First-principles data

- bare amorphous HfO<sub>2</sub> surface, reaction Ru(EtCp)2 → Ru(EtCp)* + EtCp* (Ru(EtCp)2 = bis(ethylcyclopentadienyl)ruthenium), 1.19 nm² cell: rev-vdW-DF2//r2SCAN+rVV10 (remark: not checked against measurements; one patch of a glass that a learned potential made) reaction energy (from the separated reactants to the adsorbed products, with the surface annealed) -0.42 eV